DFT results

Hf3ZrC4 (R-3m) | r2SCAN meta-GGA | heat of formation -1.06 eV/atom
TiVB2 (Amm2) | GGA-PBEsol | heat of formation -0.89 eV/atom
NiCr2O7 (P21) | r²SCAN+U | heat of formation -1.53 eV/atom
MgBe3Se4 (P-43m) | r2SCAN meta-GGA | heat of formation -0.99 eV/atom
InTaCl3 (R3) | r2SCAN meta-GGA | heat of formation -1.21 eV/atom
MgZnSb4 (P21/c) | r²SCAN+rVV10 | heat of formation -0.11 eV/atom
SrCa2PbSe3S (P4/mmm) | r2SCAN meta-GGA | heat of formation -1.91 eV/atom
Sc4NbP5 (P63/mmc) | r2SCAN meta-GGA | heat of formation -1.54 eV/atom
Li5Mg2Nb5Ag6Sn2 (P4/mmm) | r2SCAN meta-GGA | heat of formation -0.15 eV/atom
Sc3InO6 (R3) | r2SCAN meta-GGA | heat of formation -3.31 eV/atom
Ta3Bi (P4/nmm) | r²SCAN+rVV10 | heat of formation 0.02 eV/atom
InAl3As4 (R3m) | r²SCAN+rVV10 | heat of formation -0.53 eV/atom